DFT results

Q: What does HSE06@PBE give for CsNaPb2I6 [P4/mmm]?
A: The computed VBM–CBM gap is 1.74 eV.

Task: estimate the PBEsol+D3 result for cubic CsTlCl3 [Fm-3m] (+3% uniaxial strain along [111], other dimensions held).
Answer: computed VBM–CBM gap 0.49 eV
Measurements on unstrained CsTlCl3 (perovskite) find an optical gap of 2.5 eV (approximate value).

Q: What does GGA-PBE give for TiO2 [P3221, No. 154] (under biaxial strain of +0.8% in the (0001) plane)?
A: The cell length a is 5.795 Å, the cell parameter along the c axis is 6.250 Å, the ρ_calc is 2.188 g cm⁻³, the nearest-neighbor distance averaged over all atoms is 1.821 Å, the shortest Ti–neighbor distance in the first coordination shell is 1.821 Å and the largest Ti–ligand distance in the first coordination shell is 1.822 Å.
As measured, unstrained TiO2 (rutile, P42/mnm) has a density of 4.2 g/cm³ (293 K).

Task: estimate the GGA-PBEsol result for BaMnSn2 [I4/mmm, No. 139].
Answer: average volume per atom 29.3 Å3/atom

Task: estimate the GFN1-xTB (tight binding) result for wurtzite AlP [P63mc] (-2% uniaxial strain along [1-100]).
Answer: average volume per atom 21.3 Å3/atom

Task: estimate the LDA result for MoReS2Se2 [Cm, No. 8] (-1.6% [010] uniaxial strain).
Answer: computed VBM–CBM gap 0.00 eV

Q: What does EAM (force field) give for MoCu5 [R-3c, No. 167] (under biaxial strain of -1.5% in the (0001) plane)?
A: The strain energy E_s is 3.263 meV/atom and the average in-plane stress (tensile positive) is -2.994 GPa.

Task: estimate the LDA result for a two-dimensional structure of InGa5Te6 (isotropic in-plane strain of -1.2%).
Answer: computed lowest direct band-gap energy E_dir 1.471 eV